Formula & Symmetry & Method & Remark & Result \\
\hline
zinc blende Si$_{0.5}$Sn$_{0.5}$ & - & SCAN & - & direction-averaged hole mass m$_{h}$ (harmonic mean) 0.105 m₀ \\
ordered W$_{0.5}$Mo$_{0.5}$SeTe & P3m1, No. 156 & GW (G0W0@PBE) & doubtful & calculated direct band gap 1.693 eV \\